- hafnon (HfSiO₄), antisite silicon on the hafnium sublattice, charge +1, spin 1/2, about C1 symmetry, nucleus: O with 2 Si at 1.69 to 1.79 Å and 1 Hf at 2.52 Å, 2.64 Å from the atom with the most spin: PBEsol on HSE06 geometries (remark: a lower, rearranged state exists) a_iso(¹⁷O) -5.55 MHz, oxygen-17 anisotropic hyperfine constant b, defined by A∥ = a + 2b -4.67 MHz, ¹⁷O quadrupole coupling constant -5.99 MHz, spin density integrated over the atom's Voronoi cell 0.028 electrons